DFT-LDA predicts that triclinic BiSb2GaTe6 [P1, triclinic] (remark: doubtful: it includes the strain energy of another functional's geometry) has a formation energy of -0.1 eV per atom.
r2SCAN meta-GGA gives monoclinic Sr3PdCu [P21/m, monoclinic] a formation energy of -0.3 eV per atom.
PET-OMAD-S+D3(BJ) (machine-learned potential) predicts that orthorhombic GaAl2PSb2 [Imm2, orthorhombic] has a formation energy of -0.1 eV per atom.
PET-OMAD-S (machine-learned potential) predicts that tetragonal Zr5NbPt2 [P-4m2, tetragonal] has a formation energy of -0.6 eV per atom.
rev-vdW-DF2 gives Mg2Rh5B4 [Fmmm] (remark: doubtful: it includes the strain energy of another functional's geometry) a formation energy of -0.3 eV per atom.
r2SCAN meta-GGA gives orthorhombic Hf3SiN [Cmcm, orthorhombic] a formation energy of -1.2 eV per atom.
DFT (PBEsol) gives monoclinic Ag2In2SeTe3 [C2, monoclinic] a formation energy of -0.3 eV per atom.
r2SCAN meta-GGA gives trigonal TaNbW4 [P-3m1, trigonal] a formation energy of -0.1 eV per atom.
SevenNet-0 (machine-learned potential) predicts that Pd5Ag7 [C2/m] has a formation energy of 0.0 eV per atom.
HSE06+D3(BJ) predicts that HfSn2S4Se2 [C2/m] (remark: doubtful: it includes the strain energy of another functional's geometry) has a formation energy of -0.9 eV per atom.
DFT-LDA gives nadorite (PbSbO2Cl) a formation energy of -1.4 eV per atom.
MACE-MPA-0 (machine-learned potential) gives AgMnBr3 [C2/m] a formation energy of -0.8 eV per atom.
HSE06 hybrid DFT predicts that K3Ag2F7 [Ccce] (remark: doubtful: it includes the strain energy of another functional's geometry) has a formation energy of -1.9 eV per atom.
DFT (PBEsol) gives LaY5As6 [C2/m] a formation energy of -1.6 eV per atom.
DFT-LDA predicts that tetragonal MoRuAl [I4mm, tetragonal] (remark: doubtful: it includes the strain energy of another functional's geometry) has a formation energy of -0.4 eV per atom.
DFT (PBEsol) gives tetragonal PtNi2Cu3Al6 [I4mm, tetragonal] a formation energy of -0.5 eV per atom.
DFT (PBEsol) predicts that orthorhombic RuPN [Pmn21, orthorhombic] has a formation energy of -0.3 eV per atom.
PET-MAD-S 1.6 (machine-learned potential) gives tetragonal SrPdAuSi2 [I-4m2, tetragonal] a formation energy of -0.7 eV per atom.
PET-OMat-S (machine-learned potential) gives Co2Pt2Ni4SiGe3 [I4mm] a formation energy of -0.3 eV per atom.
PBEsol+D3(BJ) gives tetragonal CaZnCl4 [I41/a, tetragonal] a formation energy of -2.0 eV per atom.
OFR2 gives orthorhombic TaCoRu [Imma, orthorhombic] (remark: doubtful: it includes the strain energy of another functional's geometry) a formation energy of -0.1 eV per atom.
r²SCAN+SOC predicts that Cd4HgSeTe4 [Cm] (remark: doubtful: it includes the strain energy of another functional's geometry) has a formation energy of -0.5 eV per atom.
MACE-MPA-0 (machine-learned potential) gives trigonal NiCu3Al2 [P3m1, trigonal] a formation energy of -0.1 eV per atom.
DFT (PBEsol) predicts that monoclinic VFe2S4 [Pm, monoclinic] has a formation energy of -0.7 eV per atom.